First-principles data

InGaZnO4 (IGZO) (P2/m), vacancy–Mg complex (Vac_O–Mg_Zn), cation-ordered model, O sublattice site surrounded by 3 In + 1 Zn at 2.12 Å on average, spin moment 1 μB at charge +1 and 0 μB at charge 0, higher-energy local minimum at charge 0; HISS (remark: one charge is never the lowest (negative U); the pair isn't bound at some charges; such values missed their lab check); free-to-bound emission linewidth at 0 K (hole capture in charge state 0): 0.46 eV
ZrCp2Cl2 adsorbed on α-cristobalite SiO2(101) with 4.9 single silanols per nm², non-dissociative adsorption, θ = 0.61 nm⁻²; r2SCAN+rVV10 (remark: this method missed its lab check); energy of adsorption, negative when adsorption is favorable: -0.93 eV
clean molybdenum (110) surface, chlorotrimethylsilane adsorbed, A = 1.12 nm² per cell; transition-state theory on optB88-vdW//r2SCAN+rVV10 (remark: not checked against measurements); molecular desorption activation energy from the local Arrhenius slope at 250 °C: 0.67 eV; 150 °C rate constant for desorption as the intact molecule, as log10(k/s⁻¹): 7.7; 250 °C rate constant for desorption as the intact molecule, as log10(k/s⁻¹): 9.3; 350 °C rate constant for desorption as the intact molecule, as log10(k/s⁻¹): 10.3; 450 °C rate constant for desorption as the intact molecule, as log10(k/s⁻¹): 11.0
the aqueous equilibrium [WO2(C2H3O2)(OH)2(H2O)]⁻ ⇌ [WO2(C2H3O2)(OH)3]²⁻ + H⁺, ligand, in any protonation state: acetate; ωB97M-V/SMD//B3LYP-D4 with 12 explicit outer waters plus a DLPNO-CCSD(T) correction found without them (remark: the same calculation in ωB97M-V/SMD missed its lab check; the method's mean absolute error on like measurements is 1.9 log units); acid ionization constant (pK_a) at 25 °C: 9.5
fluorinated monoclinic HfO2(-111), with 18.3 F per nm², reaction Hf* + F* + HCOOH(g) → Hf(HCOO)* + HF(g) at a top Hf atom (originally bonded to already come out onto the surface, 6.3 Å from its site, and has 6 F), in a rebuilt form of the surface, 1.31 nm² cell; HSE06-D3(BJ)//r2SCAN+rVV10 (remark: not checked against measurements; the surface has many rebuilt forms, and lower ones may exist; the surface is metastable, as it has a lower form); energy of reaction for ligand uptake: -0.06 eV
Ru(CH3NC(CH2)NCH3)(Me-amd) adsorbed on Ru(10-11), Me-amd: N,N'-dimethylacetamidinate; rev-vdW-DF2; shortest bond between an Ru atom of the adsorbate and an Ru atom of the surface: 2.58 Å; closest C(ads)–Ru(surf) contact: 2.20 Å; closest N(ads)–Ru(surf) contact: 2.04 Å; d_max(C-C) within the adsorbate: 1.51 Å; maximum Ru-N bond length within the adsorbate: 2.08 Å; maximum C-N bond length within the adsorbate: 1.48 Å
the reaction Mo(NH3)F2* → Mo(NH3)F* + F* on Mo/N-terminated β-Mo2N(001); harmonic transition-state theory on r2SCAN+rVV10//rev-vdW-DF2 (remark: the same calculation in rev-vdW-DF2 missed its lab check on barriers); log10 of the forward rate constant in s⁻¹ at 200 °C: 3.9; log10 of the forward rate constant in s⁻¹ at 300 °C: 5.4; log10 of the forward rate constant in s⁻¹ at 400 °C: 6.5; log10 of the backward rate constant in site⁻¹ s⁻¹ at 300 °C and unit coverages: 10.1
Si(100)-(2×1), with one OH and one H on each dimer, and every OH on the same side of the row, F atom (in CHF2; bonded to C; one of 2 alike) of reacted CF2 (turned into CHF2 (with H from the slab, on O)), coverage 0.85 per nm²; r2SCAN ΔSCF on r2SCAN+rVV10 geometries (remark: not checked against measurements; other products may be lower); F 1s BE shift (reference: F attached to C in CF2 vapor): -4.09 eV; F 1s initial-state shift vs. C-bound F in CF2(g): -2.19 eV; screening contribution to the F 1s binding energy shift with respect to F bound to C in gaseous CF2: -1.90 eV
alpha-Al2O3 (R-3c), vacancy of O, charge -1, spin 1/2, about C1 symmetry, nucleus: O with 3 Al at 1.78 to 1.87 Å, 4.47 Å from the atom with the most spin; HSE06 (remark: this charge is never the stable one); ¹⁷O A_iso: -95.3 MHz; A_dip(¹⁷O) (A∥ = A_iso + 2A_dip): -7.46 MHz; ¹⁷O quadrupolar coupling constant C_Q: 2.50 MHz; η_Q: 0.41; Voronoi spin population of the atom: 0.057 electrons; PAW-sphere s spin population of the atom: 0.010 electrons